Computed values

Q: What does RPBE give for S diffusion in Ir (bulk) (remark: the same calculation in r2SCAN missed its lab check)?
A: The migration barrier of the S_Ir–V_Ir complex is 1.83 eV.